DFT results

Crystal	Space group	Functional	Calculated E_g [eV]
tetragonal Sr2HfPbO6	I4/m	HSE06@PBE	3.74